crystal  symmetry  case  method  remark  net spin moment [μB/atom]
tetragonal HfNi$_{12}$Ga$_{3}$  No. 123  +2% biaxial strain in the (001) plane, other dimensions held  DFT (LDA)  -  0.03
monoclinic FePS$_{3}$  No. 12  +1.2% biaxial strain in the (001) plane  DFT (LDA)  not the ground state; doubtful: it relaxed to a cell whose proportions differ from the given one's by over 8%  0.00